{"compound": "monoclinic hafnium oxide", "system": "defect pair of silicon substituting for hafnium and yttrium substituting for hafnium, charge 0, spin 1/2, about C1 symmetry, nucleus: Hf with 7 O at 2.05 to 2.23 Å, 2.16 Å from the atom with the most spin", "method": "PBEsol on HSE06 geometries", "remark": "a lower, rearranged state exists; the isotropic part lacks core polarization", "¹⁷⁷Hf isotropic hyperfine parameter a_iso [MHz]": -8.37, "¹⁷⁷Hf dipolar HFC A_dip (A∥ = A_iso + 2A_dip) [MHz]": -0.38}